magnetoplumbite-type SrGa₁₂O₁₉ by r2SCAN meta-GGA (remark: has imaginary modes) -> ion-clamped dielectric constant 3.88, optical refractive index 1.97, birefringence magnitude 0.019, R (below Eg) 0.107, αe 38.8 Å³ per formula unit, highest polar longitudinal optical phonon frequency 752 cm^-1
RbH2PO4·H2O in P21/c by HSE06 hybrid DFT -> ion-clamped dielectric constant 2.19, optical refractive index 1.48, birefringence magnitude 0.021, R (below Eg) 0.037, αe 8.63 Å³ per formula unit
ZnInVF₆ in No. 5 by r2SCAN+U and HSE06 -> ion-clamped dielectric constant 2.55, lattice contribution to the static dielectric constant 11.7, optical refractive index 1.60, birefringence magnitude 0.017, R (below Eg) 0.053, αe 11.9 Å³ per formula unit
La₂O₂(SO₄) in No. 15 by HSE06 hybrid DFT -> ion-clamped dielectric constant 3.39, optical refractive index 1.84, birefringence magnitude 0.065, R (below Eg) 0.088, αe 13.1 Å³ per formula unit
CaCuF4 in I4/mcm by HSE06 hybrid DFT -> ion-clamped dielectric constant 2.28, optical refractive index 1.51, birefringence magnitude 0.024, R (below Eg) 0.041, αe 5.32 Å³ per formula unit
ZnBe₂Se₃ in No. 9 by r2SCAN meta-GGA -> ion-clamped dielectric constant 5.86, lattice contribution to the static dielectric constant 2.43, optical refractive index 2.42, birefringence magnitude 0.019, R (below Eg) 0.173, αe 16.7 Å³ per formula unit
ZrIrBi in No. 216 by r2SCAN meta-GGA -> ion-clamped dielectric constant 18.3, lattice contribution to the static dielectric constant 6.25, optical refractive index 4.28, birefringence magnitude 0.000, R (below Eg) 0.386, αe 13.6 Å³ per formula unit
ZnVO(SeO₃)₂ in No. 14 by r2SCAN+U and HSE06 -> ion-clamped dielectric constant 3.37, lattice contribution to the static dielectric constant 4.20, optical refractive index 1.84, birefringence magnitude 0.163, R (below Eg) 0.087, αe 16.4 Å³ per formula unit
K2NiF4-type K₂ZnF₄ by r2SCAN meta-GGA -> ion-clamped dielectric constant 2.10, lattice contribution to the static dielectric constant 5.15, optical refractive index 1.45, birefringence magnitude 0.008, R (below Eg) 0.034, αe 6.84 Å³ per formula unit
hexagonal TbInO₃ in No. 185 by HSE06 hybrid DFT -> ion-clamped dielectric constant 3.84, optical refractive index 1.96, birefringence magnitude 0.030, R (below Eg) 0.105, αe 8.19 Å³ per formula unit
CaMnTi₂O₆ in No. 105 by r2SCAN+U and HSE06 -> ion-clamped dielectric constant 5.25, lattice contribution to the static dielectric constant 71.8, optical refractive index 2.29, birefringence magnitude 0.029, R (below Eg) 0.154, αe 15.1 Å³ per formula unit
La3Mn2Sb3O14 in R-3m by r2SCAN+U and HSE06 (remark: has imaginary modes) -> ion-clamped dielectric constant 3.96, optical refractive index 1.99, birefringence magnitude 0.004, R (below Eg) 0.110, αe 34.9 Å³ per formula unit, highest polar longitudinal optical phonon frequency 723 cm^-1
MgVO3 in Cmcm by PBEsol+U -> ion-clamped dielectric constant 3.34, lattice contribution to the static dielectric constant 3.01, optical refractive index 1.83, birefringence magnitude 0.197, R (below Eg) 0.086, αe 7.29 Å³ per formula unit
BeCN₂ in No. 8 by HSE06 hybrid DFT -> ion-clamped dielectric constant 3.94, optical refractive index 1.98, birefringence magnitude 0.569, R (below Eg) 0.109, αe 4.19 Å³ per formula unit
ZnFeGaO₄ in No. 74 by r2SCAN+U and HSE06 -> ion-clamped dielectric constant 4.19, lattice contribution to the static dielectric constant 8.31, optical refractive index 2.05, birefringence magnitude 0.061, R (below Eg) 0.118, αe 9.09 Å³ per formula unit
In₂S₃ in No. 169 by r2SCAN and r2SCAN+rVV10 -> ion-clamped dielectric constant 5.50, lattice contribution to the static dielectric constant 4.58, optical refractive index 2.35, birefringence magnitude 0.012, R (below Eg) 0.162, αe 18.4 Å³ per formula unit; vs experiment: In2S3 (I41/amd): electronic permittivity = 6.5; In2S3 (γ, P-3m1): refractive index = 3.06 (300 K, As-doped)
MgNiSiO₄ olivine by HSE06 hybrid DFT -> ion-clamped dielectric constant 3.07, optical refractive index 1.75, birefringence magnitude 0.102, R (below Eg) 0.075, αe 7.00 Å³ per formula unit
KCoP3O9 in P-6c2 by r2SCAN+U and HSE06 -> ion-clamped dielectric constant 2.45, lattice contribution to the static dielectric constant 2.91, optical refractive index 1.57, birefringence magnitude 0.004, R (below Eg) 0.049, αe 14.6 Å³ per formula unit
FeNbF6 in P-1 by HSE06 hybrid DFT -> ion-clamped dielectric constant 2.39, optical refractive index 1.55, birefringence magnitude 0.037, R (below Eg) 0.046, αe 8.63 Å³ per formula unit
CaBiS₂F in No. 129 by r2SCAN and r2SCAN+rVV10 -> ion-clamped dielectric constant 11.1, lattice contribution to the static dielectric constant 112, optical refractive index 3.33, birefringence magnitude 1.497, R (below Eg) 0.290, αe 19.5 Å³ per formula unit
La₃TaO₇ in No. 65 by HSE06 hybrid DFT -> ion-clamped dielectric constant 4.13, optical refractive index 2.03, birefringence magnitude 0.046, R (below Eg) 0.116, αe 20.6 Å³ per formula unit
SrSnS2 in P21/c by r2SCAN and r2SCAN+rVV10 -> ion-clamped dielectric constant 7.52, lattice contribution to the static dielectric constant 10.1, optical refractive index 2.74, birefringence magnitude 0.088, R (below Eg) 0.217, αe 17.0 Å³ per formula unit
EuPS₃ in No. 14 by r2SCAN and HSE06 -> ion-clamped dielectric constant 4.95, lattice contribution to the static dielectric constant 3.57, optical refractive index 2.22, birefringence magnitude 0.031, R (below Eg) 0.144, αe 15.8 Å³ per formula unit
Tl2HgGeTe4 in I-42m by r2SCAN and r2SCAN+rVV10 -> ion-clamped dielectric constant 14.0, lattice contribution to the static dielectric constant 15.9, optical refractive index 3.75, birefringence magnitude 0.202, R (below Eg) 0.335, αe 49.0 Å³ per formula unit